DFT results

## amorphous 51TiO2-49TeO2 (mol%)
r²SCAN+rVV10 results
remark: a learned potential made the glass
Cahill-Pohl minimum thermal conductivity at 300 K: 0.81 W/(m K)
Cahill-Pohl minimum thermal conductivity at high temperature: 0.88 W/(m K)
longitudinal speed of sound: 4.25 km/s
transverse speed of sound: 2.42 km/s

## a-Ge38Sb29Se33
r²SCAN+rVV10 results
remark: a learned potential made the glass; its conductivities tend to be high
Cahill-Pohl minimum thermal conductivity at 300 K: 0.36 W/(m K)
Cahill-Pohl minimum thermal conductivity at high temperature: 0.37 W/(m K)
longitudinal speed of sound: 2.88 km/s
transverse speed of sound: 1.60 km/s

## amorphous 42.1Al2O3-23.1Y2O3-34.7SiO2 (mol%)
r²SCAN+rVV10 results
remark: a learned potential made the glass
Cahill-Pohl minimum thermal conductivity at 300 K: 1.2 W/(m K)
Cahill-Pohl minimum thermal conductivity at high temperature: 1.4 W/(m K)
longitudinal speed of sound: 6.54 km/s
transverse speed of sound: 3.45 km/s

## amorphous 75Al2O3-25La2O3 (mol%)
r²SCAN+rVV10 results
remark: a learned potential made the glass
Cahill-Pohl minimum thermal conductivity at 300 K: 1.1 W/(m K)
Cahill-Pohl minimum thermal conductivity at high temperature: 1.3 W/(m K)
longitudinal speed of sound: 6.04 km/s
transverse speed of sound: 3.23 km/s